Computed values

* CdNaF₃ (Pm3̄m): MS-B86bl (remark: doubtful) orientationally averaged effective hole mass (harmonic average) 1.041 m₀
* Ge₆H₁₄O₅ (C2), at 3 GPa: HSE06+D3 (remark: doubtful) orientationally averaged effective hole mass (harmonic average) 1.519 m₀
* Zn₃PbSSe₃ (Pmm2), +1.5% uniaxial strain along [010]: r²SCAN (remark: doubtful) orientationally averaged effective hole mass (harmonic average) 0.481 m₀
* GaSc3N4 (Imm2): r²SCAN orientationally averaged effective hole mass (harmonic average) 0.408 m₀
* PtSnS₄ (P3m1), -3% biaxial strain in the (0001) plane, other dimensions held: LDA orientationally averaged effective hole mass (harmonic average) 1.037 m₀
* ordered Mg₀.₄Cd₀.₆S (I4̄m2): MS1 orientationally averaged effective hole mass (harmonic average) 0.570 m₀
* BiSe2 (C2/m), -1.2% uniaxial strain along [010]: r2SCAN+D3(BJ) orientationally averaged effective hole mass (harmonic average) 0.245 m₀, strain energy 0.778 meV per atom, uniaxial stress (+ tensile, − compressive) -0.718 GPa
* ZnBa₃N₂O (P4/mmm): r²SCAN (remark: doubtful) orientationally averaged effective hole mass (harmonic average) 0.750 m₀
* CdCl₂, freestanding sheet: r²SCAN (remark: doubtful) orientationally averaged effective hole mass (harmonic average) 1.165 m₀
* MgHg2Zn2S5 (C2221): r²SCAN orientationally averaged effective hole mass (harmonic average) 0.417 m₀
* orthorhombic GeSe, -0.75% uniaxial strain along [010]: rev-vdW-DF2 orientationally averaged effective hole mass (harmonic average) 0.366 m₀, strain energy 0.236 meV per atom, uniaxial stress (+ tensile, − compressive) -0.370 GPa
* C₁₆H₁₁BrO (P2₁/c), at 1 GPa: r2SCAN+D3(BJ) orientationally averaged effective hole mass (harmonic average) 3.478 m₀
* AlAuGeSe₄ (I4̄), on the lattice of AuAlSiSe4: TASK (remark: doubtful) orientationally averaged effective hole mass (harmonic average) 1.375 m₀
* K₂TeBr₄I₂ (C2/m), -1% biaxial strain in the (010) plane: GGA-PBEsol orientationally averaged effective hole mass (harmonic average) 0.938 m₀, strain energy 0.531 meV per atom, half-trace of the in-plane stress tensor (compression negative) -0.215 GPa
* hexagonal La₂O₃, -1% uniaxial strain along [11-20]: LAK (remark: doubtful) orientationally averaged effective hole mass (harmonic average) 1.747 m₀
* Al₃PAsSb (P3m1): r²SCAN orientationally averaged effective hole mass (harmonic average) 0.293 m₀
* SnCaSrGeSe₄ (P1̄): GGA-PBEsol (remark: doubtful: it relaxed to a cell whose proportions differ from the given one's by over 8%) orientationally averaged effective hole mass (harmonic average) 0.458 m₀, energy relative to the ordered P2/m structure -13.85 meV per atom
* Ga2SSe2 (Cc): GGA-PBEsol orientationally averaged effective hole mass (harmonic average) 0.452 m₀, shear modulus (VRH average) 22.69 GPa, Hill Young's modulus EH 55.33 GPa, VRH Poisson's ratio 0.219, polycrystalline longitudinal elastic wave velocity vl 3.684 km s⁻¹
* CrCs₂OBr₅ (I4mm): r²SCAN orientationally averaged effective hole mass (harmonic average) 1.222 m₀, maximum local spin moment 1.454 μB
* TaLaMg₂O₆ (C2/m): GGA-PBEsol (remark: doubtful) orientationally averaged effective hole mass (harmonic average) 1.667 m₀
* Sn₂Pb₃S₂Te₃ (R3m): r²SCAN orientationally averaged effective hole mass (harmonic average) 0.216 m₀
* MnMg₆O₈ (Fm3̄m): GGA-PBEsol (remark: doubtful) orientationally averaged effective hole mass (harmonic average) 5.702 m₀
* InO (P4₁2₁2): r²SCAN orientationally averaged effective hole mass (harmonic average) 4.938 m₀, shear modulus (VRH average) 18.43 GPa, Hill Young's modulus EH 50.41 GPa, C11 65.28 GPa, C12 54.33 GPa
* C₁₆H₁₁IO (P1): r2SCAN+D3(BJ) orientationally averaged effective hole mass (harmonic average) 2.437 m₀